First-principles data

formula & system & method & remark & result \\
\hline
zinc oxide & Ga–Sn complex (Ga_Zn–Sn_Zn), charge +1 & r²SCAN & - & Bader partial charge q on one zinc atom lying 3.8 Å from the defect center 1.30 e; average Bader charge of 3 Zn atoms 4.3 Å from the defect center 1.27 e; Bader partial charge q on one zinc atom lying 4.4 Å from the defect center 1.27 e; average Bader charge of 2 Zn atoms 4.6 Å from the defect center 1.27 e \\
methylated amorphous SiO2 with 2.8 Si-CH3/nm² and 1.4 OH/nm² (model of SiOCH) & triethylaluminium adsorbed on a full inhibitor layer of (dimethylamino)trimethylsilane (bound by SiMe3(NMe2) + H* → SiC3H9* + C2H7N; 0.7 per nm²), 1.45 nm² cell & optB88-vdW//r2SCAN+rVV10 & not checked against measurements; one patch of a glass that a learned potential made; the slab may have a lower form & energy change on adsorption of the intact molecule (negative if bound) -0.92 eV \\